Simulation summary

crystal; functional; remark; result
a-ZrO2–crystalline W3HfN4 interface, with 2 O/nm² at the interface; r²SCAN; a learned potential made the glass; "electrode work function (WF) after interface cleavage 5.327 eV; unrelaxed W_sep 4.706 J m-2"
Ru3Be on amorphous Al2O3; r²SCAN; a learned potential made the glass; "electrode work function (WF) after interface cleavage 4.493 eV; unrelaxed W_sep 1.938 J m-2"
a-ZrO2–largely disordered Ti3Tl interface, with 7 O/nm² at the interface; r²SCAN; a learned potential made the glass; electrode work function (WF) after interface cleavage 3.957 eV
a-ZrO2–crystalline HfZrC2 interface, with 7 O/nm² at the interface; r²SCAN; a learned potential made the glass; electrode work function (WF) after interface cleavage 5.160 eV
a-ZrO2–largely disordered Y3Nb interface; r²SCAN; a learned potential made the glass; "electrode work function (WF) after interface cleavage 2.962 eV; unrelaxed W_sep 4.734 J m-2"
a-Al2O3–Al3La interface; r²SCAN; a learned potential made the glass; "electrode work function (WF) after interface cleavage 2.825 eV; unrelaxed W_sep 1.852 J m-2"
a-HfO2–IrRe interface; r²SCAN; a learned potential made the glass; "electrode work function (WF) after interface cleavage 4.805 eV; unrelaxed W_sep 2.285 J m-2"
Re3Ir on amorphous ZrO2; r²SCAN; a learned potential made the glass; "electrode work function (WF) after interface cleavage 4.718 eV; unrelaxed W_sep 2.567 J m-2"